First-principles data

Formula  Functional  Forward barrier E_a,fwd, referenced to the adsorbed reactant [eV]
the reaction NH2N* → NHN* + H* on Rh(100)  RPBE//rev-vdW-DF2  0.86